First-principles data

PBEsol + Landauer transport predicts that Ta at the Σ5 (001) twist grain boundary in bcc Mo (substituting for Mo, 1.01 solute atoms per nm²) (remark: the same calculation in r2SCAN missed its lab check on pure metals' clean boundaries; may not be converged) has a RA_doped − RA_clean of 0.010 fΩ m², a specific resistance of 1.08 fΩ m², an average electron reflection coefficient of 57.9 % and a Landauer conductance per unit area of 0.5355 ×10¹⁵ S/m².
r²SCAN + SOC gives RhBi2 (space group P-1) (r2SCAN structure, axes a < b < c) (remark: without dispersion, so weakly bound layers or chains may lie too far apart) a ρλ product (constant mean free path, from the direction-averaged conductivity) of 98.5 ×10⁻¹⁶ Ω m².
ωB97M-V//ωB97X-D3(BJ) predicts that the gas-phase dissociation Hmmp⁺ → CH3OCH2C(CH3)OH + CH3⁺ (parent molecule: 1-methoxy-2-methyl-2-propanol) (remark: not checked against measurements) has a dissociation energy (T = 0 K) of 4.63 eV.
r²SCAN-D4//ωB97X-D3(BJ) predicts that gaseous GaH (name: gallium monohydride) (remark: not checked against measurements) has an adiabatic IE of 8.34 eV and a vertical electron affinity (VEA) of 0.29 eV.
r2SCAN predicts that hydrogen interstitial (H_i) in a-In-Ga-Zn-O with In:Ga:Zn = 5:1:3 (charge +1 (hydroxyl), O–Zn bond lengths 2.03 and 2.08 Å, O–In 2.28 Å, H to next O 1.71 Å) (remark: a learned potential made the glass; this method's wavenumbers just missed their lab check) has a harmonic vibrational frequency of the O-H stretch of 3120 cm-1, a r(O–H) of 0.996 Å and a Bader charge of H of 0.61 e.
RPBE gives vacancy-assisted diffusion of substitutional Ge on Ni sites in MnP-type NiSi (space group Pnma) (path: the lowest for long-range travel along one line) (remark: not checked against measurements) a diffusion barrier of 2.10 eV.
HSE06-D3(BJ)//r²SCAN+rVV10 predicts that the reaction O-H* + MoOCl4 → O-MoOCl3* + HCl on amorphous Ta₂O₅ with 4.7 OH/nm² (A = 1.27 nm² per cell) (remark: r2SCAN+rVV10 missed its lab check on barriers; a lower path may exist; a proton moves first, over the path's highest saddle; one patch of a glass that a learned potential made; the slab has a lower form) has a transition-state energy of a proton's move on adsorption (relative to the separated reactants) of -1.40 eV.
binary-encounter-Bethe (BEB) theory on Hartree-Fock orbitals with an ωB97M-V threshold predicts that gaseous W(NMe2) (name: (dimethylamido)tungsten) (remark: not checked against measurements; Hartree-Fock's electronic state may differ from DFT's) has a maximum total electron-impact ionization cross section of 13.5 Å² and an electron energy at the peak of the ionisation cross section of 66 eV.
ωB97M-V//PBE0-D3(BJ) gives gaseous Os(PF3)4 a ΔEST (ET − ES) of 31.6 kJ/mol.
r²SCAN with semicore states gives a Zn atom (bonded to 3 O at 1.85 to 2.03 Å) in amorphous phase of In-Ga-Zn-O with 2:2:1 cation stoichiometry (pristine structure from quench run 3) (remark: such values missed their lab check; a learned potential made the glass) a ⁶⁷Zn quadrupole coupling constant (C_Q) of 49.1 MHz.
RPBE on r²SCAN geometries gives shear displacement by [010] across the (001) plane in Ni₂Si (space group Pnma) (glide-plane interlayer distance 0.61 Å, b the shortest and c the longest cell axis) (remark: not checked against measurements) an unstable stacking fault energy γ_usf with relaxation only normal to the slip plane of 1444 mJ/m².
B2GP-PLYP-D3(BJ)//ωB97X-D3(BJ) gives the gas-phase ion-pair formation e⁻ + InMe2(NMe3) → InMe(NMe3)⁺ + CH3⁻ + e⁻ (remark: not checked against measurements) a 0 K thermochemical limit for the reaction of 7.59 eV.